{"compound": "SiC", "space_group": "F-43m", "system": "P on C's site at the C core of the Lomer edge dislocation, Burgers vector 1/2⟨110⟩, line along ⟨110⟩, glide plane (001), core structure: 5/7 ring, one defect per 12.3 Å of line", "method": "HSE06 on r2SCAN geometries", "remark": "not checked against measurements; the crystal between the cell's cores is strongly sheared", "stable q (core site, EF − EV = Eg/2) [e]": 1, "ground-state charge of the defect in bulk material away from the dislocation, EF at the middle of the band gap [e]": 1}
{"compound": "gallium(III) nitride", "space_group": "P63mc", "system": "interstitial H atom at an edge-type threading dislocation (a-type), Burgers vector 1/3⟨11-20⟩, line along [0001], glide plane (1-100), core structure: 8 ring, one defect per 10.4 Å of line", "method": "HSE06 on r2SCAN geometries", "remark": "not checked against measurements", "stable q (core site, EF − EV = Eg/2) [e]": 1, "ground-state charge of the defect in bulk material away from the dislocation, EF at the middle of the band gap [e]": 1, "ε(+1/0) − E_VBM,bulk at the core [eV]": 2.06, "ε(0/-1) − E_VBM,bulk at the core [eV]": 2.18, "+1/-1 charge-state transition energy in the bulk crystal, away from the dislocation, referenced to the bulk valence band edge [eV]": 2.83}